When an argon interstitial defect (Arᵢ) in tausonite (strontium titanium trioxide) is calculated with r2SCAN, the nearest-neighbour Ar–Ti distance, charge state +2 is 2.38 Å.